r2SCAN+U gives FeVMoO7 (P-1) a calculated band gap E$_g$ of 2.55 eV.
DFT (r2SCAN) gives Na$_5$OsO$_6$ (C2/m) a calculated band gap E$_g$ of 0.00 eV.
DFT (r2SCAN) gives Rb$_2$ZnSiTe$_4$ (I$\bar{4}$2m) a calculated band gap E$_g$ of 1.44 eV.
hybrid DFT (HSE06) gives CaY$_2$HfO$_6$ (R3) a calculated band gap E$_g$ of 6.29 eV.
r2SCANh gives LaBiOSe2 (P4/nmm) a calculated band gap E$_g$ of 1.20 eV.
hybrid DFT (HSE06) gives kesterite Na$_2$ZnSnS$_4$ a calculated band gap E$_g$ of 3.10 eV. In experiments on Na2ZnSnS4 (I-4), the band gap is 3.1 eV (tetragonal).
DFT (r2SCAN) predicts that CsPbSn (C2) has a calculated band gap E$_g$ of 0.74 eV.
hybrid DFT (HSE06) predicts that NaVN$_2$ (I$\bar{4}$2d) has a calculated band gap E$_g$ of 2.43 eV.
hybrid DFT (HSE06) gives Cu$_2$IBr (P$\bar{4}$m2) a calculated band gap E$_g$ of 2.35 eV.
hybrid DFT (HSE06) gives RuIrAs$_3$S (P$\bar{1}$) a calculated band gap E$_g$ of 0.85 eV.
r2SCANh predicts that Cs2HgGeO4 (I-4) has a calculated band gap E$_g$ of 2.94 eV.
r2SCAN+rVV10 predicts that Co$_2$Mn$_2$O$_5$(OH)$_3$ (Pm) has a calculated band gap E$_g$ of 0.78 eV.